compound  space group  method  result
Si3Ge2Sn  P3m1  GFN1-xTB (tight binding)  elastic tensor component C44 25.49 GPa; Hill-averaged Poisson ratio 0.315; calculated Vickers hardness (empirical relation) 4.569 GPa
Hf2Zr2C3N  R-3m  PET-OMat-S (machine-learned potential)  elastic tensor component C44 170.7 GPa; Hill-averaged Poisson ratio 0.209; polycrystalline P-wave velocity 6.826 km/s; v_t (polycrystal) 4.139 km/s; Debye temperature from elastic constants 585.0 K
CsK2ScV2O8  P-3m1  CHGNet 0.3.0 (machine-learned potential)  elastic tensor component C44 20.28 GPa; largest normal-mode wavenumber at the simulation cell's Brillouin-zone center 930.9 cm-1; mixing enthalpy with respect to P-3m1 Cs3ScV2O8 and P-3m1 K3ScV2O8 -16.90 meV per atom; Hill-averaged Poisson ratio 0.280; polycrystalline P-wave velocity 4.687 km/s; v_t (polycrystal) 2.589 km/s
ordered ZnS0.5Te0.5  P3m1  WC  elastic tensor component C44 17.84 GPa
InGa2Sb3  P3m1  PET-OMat-S (machine-learned potential)  elastic tensor component C44 20.07 GPa; Hill-averaged Poisson ratio 0.266; calculated Vickers hardness (empirical relation) 3.299 GPa; polycrystalline P-wave velocity 3.591 km/s; v_t (polycrystal) 2.027 km/s; Debye temperature from elastic constants 210.9 K
AuCuSb2  P-3m1  PET-OMAD-S (machine-learned potential)  elastic tensor component C44 24.54 GPa; Hill-averaged Poisson ratio 0.380; polycrystalline P-wave velocity 3.504 km/s; v_t (polycrystal) 1.543 km/s; Debye temperature from elastic constants 188.3 K
VMnAlC  P-6m2  PET-OMat-S (machine-learned potential)  elastic tensor component C44 112.6 GPa
ordered PbS0.6Te0.4  R-3m  MACE-MPA-0 (machine-learned potential)  elastic tensor component C44 31.76 GPa